Calculated properties

O29V12 (401) surface in No. 12, terminated by O (out of VO) over O, V (out of VO) and O / r²SCAN / local moment on the vanadium atoms nearest the surface: 0.06 Bohr magnetons